## amorphous InGaZnO4 (cooled at 3 K/ps), In atom (neighbours O at 2.12, 2.12, 2.27, 2.40 and 2.46 Å; H at 1.75 Å; nearest metal In at 3.23 Å; 1.75 Å from the defect) at an O vacancy holding one H (charge -1; as H on metal; the missing O was bonded to 2 In and 1 Ga; nearest metals Ga at 1.5 Å, In at 1.8 Å, In at 2.3 Å, Zn at 3.1 Å and Zn at 3.2 Å)
LAK on r2SCAN geometries results
remark: such values missed their lab check, which had only other elements; a learned potential made the glass; it may ionize in a larger cell; metals trap two of the electrons, and in HSE06 such forms are almost never as stable as charge +1
¹¹⁵In nuclear quadrupole coupling constant (C_Q): -237 MHz
EFG asymmetry parameter η: 0.09